{"formula": "*MoO2F2 → *MoOF2 + *O on Mo(110) predosed with zinc to 14.3 atoms nm⁻²", "case": "slab area 1.12 × 10⁻¹⁴ cm² per cell", "xc": "optB88-vdW//rev-vdW-DF2", "remark": "the same calculation in rev-vdW-DF2 missed its lab check on clean surfaces' barriers; the barrier may be too high, as the path starts above the reactants' lowest state", "activation barrier from the adsorbed reactant [eV]": 1.44, "energy of the transition state relative to the gas-phase reactant [eV]": 0.20}
{"formula": "SiO2(101) (α-cristobalite, 4.9 single silanols/nm²)", "case": "band of the bend of OH bonded to Si (the higher in wavenumber of 2 such; one mode per cell) at the reacting site after the step O-H* + SiMe3(OEt) → O-SiMe2(OEt)* + CH4, computational cell 1.6 nm² in area", "xc": "DFT (PBEsol)", "remark": "not checked against measurements; the product may have lower forms; rough, from few k-points", "infrared intensity (per cell, summed over both in-plane directions) [km/mol]": 86}
{"formula": "the fourth transition state in the aqueous cleavage of the Si-O bond of SiF3-OSiH3 (a cluster model of SiO2) by OH⁻", "case": "6 further explicit waters, etchant at 1 mol/L, associative path; at this point: H transfer", "xc": "ωB97M-V/SMD//B3LYP-D4", "Si-O Wiberg bond order (bond to the leaving group)": 0.42, "intrinsic atomic orbital charge on the central Si [e]": 1.92, "intrinsic atomic orbital charge on the leaving O [e]": -0.91}
{"formula": "amorphous CaMgSi2O6", "case": "one triplet O2 molecule, at one cell's bottleneck, centred 1.91 Å from the nearest atom of the undisturbed glass, closest contact O to Mg 2.16 Å", "xc": "rev-vdW-DF2 on r2SCAN+rVV10 geometries", "remark": "not checked against measurements; a learned potential made the glass; bonds of the glass change; the search can miss sites where the gas takes an electron or reacts; what the saddle joins is unconfirmed; one of the path's saddles is unconfirmed, so the barrier may be too low; the top is approximate, as no saddle converged", "barrier to permeation (highest point of the easiest path through the glass, relative to the free gas) [eV]": 1.68, "barrier to diffusion (highest point of the easiest path through the glass, relative to the lowest site) [eV]": 1.63}
{"formula": "W adatom on WSi2(110) (C11b, Si/W-terminated)", "case": "ideal, unreconstructed surface", "xc": "r2SCAN meta-GGA", "remark": "not checked against measurements; its lowest form is W on Si's site plus Si adatom; uses lower magnetic states in which it wasn't relaxed; this ideal face wouldn't be stable in equilibrium; may not be converged with the cell's size", "effective formation energy (against the bulk, stoichiometric crystal at 300 °C) [eV]": 1.88}
{"formula": "Cu_Si at the coincidence-site-lattice interface between Si-terminated CoSi2(111) and N-terminated wurtzite AlN(000-1)", "case": "most open Si site substituted (one solute per 1.10 nm²), 9:13 commensurate cells, misorientation 13.9°, AlN strains 0.7% and 0.7%", "xc": "r2SCAN meta-GGA", "remark": "not checked against measurements; an idealized interface, with no sites tried inside the AlN", "segregation energy from a substitutional site in bulk CoSi2 (negative if bound) [eV]": -0.54}
{"formula": "amorphous oxide with a metal composition of In:Ga:Zn = 1:4:1", "case": "O atom (bonded to 2 Ga and 2 Zn; 2.81 Å from the defect) at an O vacancy holding one H (charge +1; as H on metal; the missing O was bonded to 2 Ga and 1 Zn; nearest metals Ga at 1.9 Å, Ga at 1.9 Å, Zn at 2.3 Å, Zn at 3.6 Å and Zn at 3.7 Å)", "xc": "r2SCAN meta-GGA", "remark": "such values missed their lab check; a learned potential made the glass", "quadrupole coupling C_Q of ¹⁷O [MHz]": 2.73, "field-gradient asymmetry η": 0.65}
{"formula": "monoclinic Ga2O3", "case": "Ti at the Ga position next to the H interstitial, Ga site, CN = 6 (O), d_avg = 2.00 Å, M = 0 μB (q = +2), 1 μB (q = +1), metastable at q = +1", "xc": "r2SCAN meta-GGA", "remark": "the pair isn't bound at some charges; such energies were too low in their lab check", "vertical photoionization energy (electron release from charge +1) [eV]": 1.33}